Simulation summary

SnZn2Y (P4/mmm, No. 123) / DFT (r2SCAN) / states at Fermi level with spin-orbit coupling: 0.28 per eV per atom
Y2SbTe (P4/mmm) / r²SCAN+rVV10 / states at Fermi level with spin-orbit coupling: 0.35 per eV per atom
Pd2Ni2ZrHf2As4 (Pm, No. 6) / DFT (r2SCAN) / states at Fermi level with spin-orbit coupling: 0.11 per eV per atom
Ni5Zn2Sn (I4/mmm) / DFT (r2SCAN) / states at Fermi level with spin-orbit coupling: 0.47 per eV per atom